Simulation summary

r²SCAN+rVV10 gives DyTb3Li4Te8 (space group R-3m) (remark: 4f levels left out) a calculated band gap with SOC of 0.89 eV.

r²SCAN gives ScHf<sub>2</sub>NbN<sub>4</sub> (space group P2/m) a calculated band gap with SOC of 0.00 eV.

r²SCAN predicts that Y<sub>3</sub>Hf<sub>3</sub>CoTe<sub>2</sub> (space group P-62m) has a calculated band gap with SOC of 0.00 eV.

r²SCAN gives PaSc<sub>2</sub>Fe<sub>2</sub> (space group Immm) a calculated band gap with SOC of 0.00 eV.

r²SCAN+rVV10 predicts that Y<sub>6</sub>Sb<sub>5</sub>S (space group C2/m) has a calculated band gap with SOC of 0.00 eV.

r²SCAN gives MgHfAuZn (space group F-43m) a calculated band gap with SOC of 0.00 eV.

r²SCAN+rVV10 gives Y<sub>10</sub>C<sub>3</sub>Bi<sub>4</sub> (space group I4/mmm) a calculated band gap with SOC of 0.00 eV.

r²SCAN predicts that Ti5SnSi2 (space group I4/mcm) has a calculated band gap with SOC of 0.00 eV.

r²SCAN gives Sr2PtCu3As4 (space group P-4m2) a calculated band gap with SOC of 0.00 eV.

r²SCAN gives Hf<sub>4</sub>Ni<sub>3</sub>Ir (space group Pm) a calculated band gap with SOC of 0.00 eV.

r²SCAN predicts that ZrPd<sub>6</sub>Sb (space group P4/mmm) has a calculated band gap with SOC of 0.00 eV.

HSE predicts that Na<sub>3</sub>PoS<sub>2</sub> (space group Ibam) has a calculated band gap with SOC of 0.00 eV.

r²SCAN+rVV10 predicts that Ba<sub>2</sub>Ag<sub>3</sub>InSb<sub>4</sub> (space group P-4m2) has a calculated band gap with SOC of 0.00 eV.

r²SCAN gives V4CrIr (space group Cmmm) a calculated band gap with SOC of 0.00 eV.

r²SCAN gives Mg6Pd2Au (space group P42/mnm) a calculated band gap with SOC of 0.00 eV.

r²SCAN predicts that SrLa<sub>8</sub>Ir<sub>4</sub> (space group C2/m) has a calculated band gap with SOC of 0.00 eV.

r²SCAN gives Au<sub>2</sub>AlSn (space group P2<sub>1</sub>/m) a calculated band gap with SOC of 0.00 eV.

HSE gives PbSn<sub>3</sub>Po<sub>4</sub> (space group Cmmm) a calculated band gap with SOC of 0.00 eV.

r²SCAN predicts that SrCu<sub>4</sub>BiP<sub>2</sub> (space group P4/mmm) has a calculated band gap with SOC of 0.00 eV.

r²SCAN gives Pd<sub>3</sub>Ag<sub>2</sub>Au<sub>4</sub> (space group C2/m) a calculated band gap with SOC of 0.00 eV.

r²SCAN gives Sc<sub>3</sub>Sn<sub>5</sub> (space group Fddd) a calculated band gap with SOC of 0.00 eV.

r²SCAN predicts that Ca<sub>2</sub>RhPtN (space group P4/mmm) has a calculated band gap with SOC of 0.00 eV.

HSE predicts that AuSbAs<sub>2</sub> (space group R3m) has a calculated band gap with SOC of 0.00 eV.

r²SCAN+rVV10 predicts that Ta<sub>2</sub>NiTe<sub>5</sub> (space group Cmcm) has a calculated band gap with SOC of 0.00 eV.

r²SCAN gives MnCuAu<sub>5</sub> (space group P4/mmm) a calculated band gap with SOC of 0.00 eV.

r²SCAN predicts that ordered W<sub>0.75</sub>Mo<sub>0.25</sub> (space group I4/mmm) has a calculated band gap with SOC of 0.00 eV.

r²SCAN gives Hf<sub>5</sub>CuSb<sub>3</sub> (space group P6<sub>3</sub>/mcm) a calculated band gap with SOC of 0.00 eV.

r²SCAN predicts that Li<sub>7</sub>Sn<sub>3</sub> (space group P2<sub>1</sub>/m) has a calculated band gap with SOC of 0.00 eV.

r²SCAN gives Ba<sub>2</sub>Pt<sub>4</sub>In<sub>3</sub>Sb (space group P-4m2) a calculated band gap with SOC of 0.00 eV.

r²SCAN predicts that La<sub>2</sub>Pd<sub>4</sub>Pt<sub>2</sub>Si (space group I4/mmm) has a calculated band gap with SOC of 0.00 eV.

r²SCAN gives TiCoIrGa (space group F-43m) a calculated band gap with SOC of 0.00 eV.

HSE gives SrBiAuSe<sub>3</sub> (space group P2<sub>1</sub>/m) a calculated band gap with SOC of 0.00 eV.